aqueous cleavage of the Zn-O bond of Zn(OH)(H2O)2-OIn(OH)2(H2O) (a cluster model of an oxide of In, Ga, Zn or Sn, such as IGZO or ITO) by H2O2 (keeping its O-O bond), 3 further explicit waters, etchant at 1 mol/L, a path on which the metal first binds the new group; LC-ωPBE-D3(BJ)/SMD//B3LYP-D4 (remark: this method missed its lab check; includes the metal's uptake of water; the metal may hold too few waters; forms with a further bridge, which can be much lower, were left out); ΔG$_{RC}$ relative to isolated reactants (T = 25 °C) -5.0 kJ mol⁻¹; Gibbs energy change at 25 °C on going from the separated reactants to transition state 1 (Zn-O formation accompanied by 2 H transfers) 24.7 kJ mol⁻¹; free energy at 25 °C of the intermediate with the bond unbroken and a new non-aqua ligand on the metal centre, relative to the isolated reactants -0.5 kJ mol⁻¹; ΔG$_{TS2}$ relative to the free reactants (Zn-O breaking, T = 25 °C) 31.8 kJ mol⁻¹; Gibbs energy ΔG of the post-reactive complex relative to the reactants at infinite separation (25 °C) 18.3 kJ mol⁻¹